Within r²SCAN+U, Ca2PuRuO6 (P21/c) is found to have a magnetization M of 0.20 μB per atom.
BaCl8Ga2Hg (#148) was studied in r²SCAN+rVV10, where its electron band mass equals 1.00 m_0.
Within r²SCAN+rVV10 shifted to the HSE06 gap, Br4GaLa (#12) is found to have a threshold energy for direct absorption of 1 per micrometer of 3.54 eV, a computed excess of the optical onset over the energy gap of 0.35 eV, a threshold energy for direct absorption of 10 per micrometer of 4.23 eV, an α at 589 nm (direct transitions only) of 0.00 per μm and a maximum theoretical PV efficiency for a 0.5-micrometer-thick absorber (direct absorption only) of 1.2 %.
Within r²SCAN+SOC, SiTe4Tl2Zn (#121) is found to have a band gap Eg including spin-orbit coupling (r2SCAN) of 0.55 eV.
Cu4P2Sr (#166) was studied in DFT-r2SCAN, where its density of states at the Fermi level equals 0.23 per eV per atom.
CoMnTi (#74) was studied in DFT-r2SCAN, where its magnetization M equals 1.01 μB per atom.
Within DFT-r2SCAN, Hf3B3C (Cmcm) is found to have a plasma frequency of 3.41 eV, an rms Fermi velocity ⟨v_F²⟩^(1/2) of 4.51 ×10⁵ m/s, a ρ0λ product of 20.7 ×10⁻¹⁶ Ω m², a ħω_p,min of 2.37 eV, a largest intraband plasma frequency of 4.14 eV and a figure of merit ρλ along the optimal transport axis of 15.4 ×10⁻¹⁶ Ω m².
Ba7MnFe6F34 (C2/m) was studied in r²SCAN+U shifted to the HSE06 gap, where its threshold energy for direct absorption of 1 per micrometer equals 2.91 eV, its computed excess of the optical onset over the energy gap equals 0.11 eV, its threshold energy for direct absorption of 10 per micrometer equals 5.93 eV, its α at 589 nm (direct transitions only) equals 0.00 per μm and its maximum theoretical PV efficiency for a 0.5-micrometer-thick absorber (direct absorption only) equals 2.0 %.